Calculated properties

Ba3La2Al2O11 (space group I4mm) by r²SCAN => formation energy from the elements -2.98 eV atom⁻¹
VMn2F6 (space group P-31m), transition: Curie by r2SCAN fit to orders => mean-field T_C from exchange constants fitted to the energies of magnetic configurations 65 K, θ_CW (fit to energies of magnetic configurations) -70 K, spin-wave bandwidth (total-energy mapping method) 18 meV, spin stiffness D (fit to magnetic orderings) 34 meV Å²
Sn2Cs3I9 (space group R3m) by HSE06 => calculated E_g 0.00 eV
RbTlCl3 (space group Fm-3m) by r2SCAN+rVV10 => net magnetization 0.00 Bohr magnetons per atom
FeMnP2 (space group P2_1/m) by r²SCAN => energy above the convex hull of competing phases 17 meV/atom, density of states at the Fermi level 0.30 per eV per atom
Ir2LuB2 (space group P6_222) by r²SCAN => formation energy from the elements -0.78 eV atom⁻¹
Fe2Cs2O3Se (space group R-3c) by r²SCAN => atomic volume 22.8 A^3/atom
Lu3SiC (space group Pm-3m) by r²SCAN => atomic volume 19.9 A^3/atom
RhMn3 (space group Immm) by r²SCAN => net magnetization 0.00 Bohr magnetons per atom
FeGeAs2 (space group I-42d) by PBE => formation energy from the elements 0.10 eV atom⁻¹
MnCuB2O8 (space group C2) by PBE => mass density 2.23 g/cc, energy above the convex hull of competing phases 74 meV/atom, E_coh 5.18 eV atom⁻¹
Th2MnGeO3 (space group P4/nmm) by r²SCAN => largest site-resolved magnetic moment 3.72 Bohr magnetons, spontaneous magnetization 0.00 T, abs(P(E_F)) 0.0 %, FM stabilisation energy against the most favourable competing order -294.1 meV per magnetic atom